According to r2SCAN meta-GGA, ScMg2Cu (#139) has a ρ × λ (worst axis) of 11.5 ×10⁻¹⁶ Ω m².

At the r²SCAN+rVV10 level, TaPdTe5 (Cmcm) shows a ρ × λ (worst axis) of 303 ×10⁻¹⁶ Ω m².

At the r2SCAN meta-GGA level, Dy2Tl (#59) shows a ρ × λ (worst axis) of 47.8 ×10⁻¹⁶ Ω m² and a spin polarisation of the current of 16 %.

At the r2SCAN meta-GGA level, CaCu2GaS4 (#121) shows a ρ × λ (worst axis) of 273 ×10⁻¹⁶ Ω m².

According to r2SCAN meta-GGA, TiRhPtAl (#119) has a ρ × λ (worst axis) of 44.2 ×10⁻¹⁶ Ω m².

According to r2SCAN meta-GGA, HfZnGaAl (Pmmm) has a ρ × λ (worst axis) of 14.8 ×10⁻¹⁶ Ω m².

According to r2SCAN meta-GGA, Ta2Au (#139) has a ρ × λ (worst axis) of 14.9 ×10⁻¹⁶ Ω m².

According to r2SCAN meta-GGA, Ca5Sn3F (I4/mcm) has a ρ × λ (worst axis) of 69.9 ×10⁻¹⁶ Ω m² and a spin polarisation of the current of -32 %.

At the r2SCAN meta-GGA level, YPt3As (I4mm) shows a ρ × λ (worst axis) of 19.0 ×10⁻¹⁶ Ω m².

According to r2SCAN meta-GGA, Sr2CaCu4O8 (Cmmm) has a ρ × λ (worst axis) of 254 ×10⁻¹⁶ Ω m².

According to r2SCAN meta-GGA, HfNbRu2 (#123) has a ρ × λ (worst axis) of 12.1 ×10⁻¹⁶ Ω m² and a spin polarisation of the current of 7 %.

At the r2SCAN meta-GGA level, CaPt5Si2 (#71) shows a ρ × λ (worst axis) of 31.4 ×10⁻¹⁶ Ω m².

At the r2SCAN meta-GGA level, NiPd3 (#194) shows a ρ × λ (worst axis) of 14.8 ×10⁻¹⁶ Ω m² and a spin polarisation of the current of 27 %.

At the r2SCAN meta-GGA level, Rh3IrZn (#12) shows a ρ × λ (worst axis) of 20.8 ×10⁻¹⁶ Ω m² and a spin polarisation of the current of 1 %.

According to r2SCAN meta-GGA, (O2)Zn2F5 (#65) has a ρ × λ (worst axis) of 333 ×10⁻¹⁶ Ω m² and a spin polarisation of the current of 97 %.

According to r2SCAN meta-GGA, Ti3MnGa2C2 (P3m1) has a ρ × λ (worst axis) of 77.4 ×10⁻¹⁶ Ω m².